First-principles data

Task: estimate the PBEsol result for the band of the Si-O stretch of OH bonded to Si (the lower in wavenumber of 2 such; one mode per cell) at the reacting site after the step O-SiMe3* + SiH(NMe2)3 → O-SiH(NMe2)2* + SiMe3(NMe2) (earlier: SiMe3(NMe2) binds at O-H and loses NMe2 as HNMe2) on low-cristobalite SiO2(101) (single-silanol coverage: 4.9 nm⁻²) (cell area 1.6 nm²) (remark: the product may have lower forms).
Answer: mean length of the bonds involved in the stretch 1.640 Å